First-principles data

PET-OMat-S (machine-learned potential) gives scandium-site gallium in In2N4ScY (space group No. 166) (1 of 4 replaced) a substitution energy E_sub of 4.33 eV.
PET-OMAD-S (machine-learned potential) predicts that a neutral Si-on-W antisite in NbW2Si6 (space group C222) (36-atom cell, from the pure elements) has an energy of formation of 3.71 eV.